Q: What does DFT (r2SCAN) give for an O atom (neighbours Ga at 1.87 Å (which has 3 O), Zn at 2.04 Å (4 O), In at 2.18 Å (5 O), In at 2.29 Å (6 O); 3.25 Å from the defect) at an O vacancy (charge 0; the missing O was bonded to 1 In and 2 Ga; nearest metals Ga at 1.7 Å, In at 2.0 Å, Ga at 2.1 Å, Ga at 3.0 Å and Zn at 3.3 Å) in InGaZnO4 (amorphous, quench rate = 270 K/ps) (remark: not checked against measurements; a learned potential made the glass; with the core hole its sign may differ)?
A: The initial-state chemical shift of the O 1s binding energy from its mean in the defect-free film is -0.29 eV and the O 1s binding energy shift in the initial-state approximation, relative to the same atom without the defect is -0.40 eV.